| Crystal | Case | Method | Remark | ΔE of reaction with adsorbates at infinite separation [eV] |
|---|---|---|---|---|
| reaction cyclo[C(CH2CH3)CH2CH2CHCH]* → EtCpH* + H* on Ir(111) | EtCpH: 1-ethylcyclopentadiene | rev-vdW-DF2 | not checked against measurements | -0.52 |